According to PBEsol, Sc substituting for Hf in Cu2HfP2 (P-3m1) (1 in 6) has a substitution energy of -0.61 eV.
According to PBEsol+U, a cesium dopant on a barium site (6-fold site) in monoclinic barium orthotitanate (substituted fraction x = 1/8) has a cell spin magnetic moment of 1 μB and a largest on-site spin moment of 0.463 μB.
According to r2SCAN, a neutral oxygen-site vacancy in zircon-type LuCrO4 (36-atom simulation cell, with respect to the elemental phases) has an E_form of 3.95 eV.
According to SevenNet-l3i5 (machine-learned potential), a neutral tungsten-on-rhodium antisite defect (next to 4 Co, 4 Rh and 4 Ti) in TiWRh3Co3 (No. 115) (32-atom simulation cell, with respect to the elemental phases) has an E_form of 0.85 eV.
According to r2SCAN, a neutral tin-site vacancy in Zr6Sn2O (No. 128) (36-atom supercell) has a mean radial shift ⟨Δr⟩ of the defect's first neighbours (negative if inward) of 0.003 Å and a maximum host-atom displacement Δr_max of 0.100 Å.
According to r2SCAN, Mg5YPt (No. 63) has a lattice constant a of 4.283 Å, a cell parameter along the b axis of 10.10 Å and a c-axis length of 14.25 Å.
According to r2SCAN, a sheet of HfTiSSe3 has an ionization potential (IP) of 5.71 eV.
At the PBEsol level, the (010) face of MgZnSe2 (No. 26) (thickness t = 14.2 Å) shows an EA of 3.88 eV.
At the BEEF-vdW level, Zn3Cd5Hg2Se2Te8 (Pm) (remark: doubtful: it includes the strain energy of another functional's geometry) shows a ΔE_mix vs. R3m Cd4HgSeTe4 and R3m Zn4HgSeTe4 of 10.73 meV per atom.
According to PBEsol, Ti2CoNiSi2 (No. 26) has a heat of formation of -0.89 eV per atom.
According to PBEsol, a (001) surface slab of HfSnO4 (roughly 10 angstroms thick, using the ordered phase's crystallographic axes) has an ionization potential (IP) of 6.79 eV.
At the r2SCAN level, the (001) face of Zr8Bi (No. 139) (thickness t = 8.4 Å) shows a workfunction of 3.56 eV.
At the PBEsol level, CoAlGe (P4/nmm) shows an electronic DOS in a window of about ±0.4 eV centered on the Fermi energy of 0.474 states/eV per atom, a DOS spin polarization near EF of 12.57 % and a largest on-site spin moment of 0.428 μB.
At the HSE06 level, the (110) face of Hf2TaIr (No. 123) (thickness t = 6.9 Å) (remark: doubtful) shows an electronic DOS in a window of about ±0.2 eV centered on the Fermi energy of 0.939 states/eV per atom.
At the r2SCAN level, the (100) face of perovskite InCrO3 (thickness t = 10.7 Å) (remark: not the ground state) shows a largest on-site spin moment of 2.547 μB.
According to HSE06, the (11-20) face of LaNbSi3 (No. 194) (thickness t = 9.3 Å) has a calculated band-gap energy of 0.00 eV.